DFT results

r2SCAN+DMFT at 600 K with no U on the anions, paramagnetic, at long wavelengths predicts that O1 V1 [No. 59] has a long-wave refractive index by DMFT of 2.308.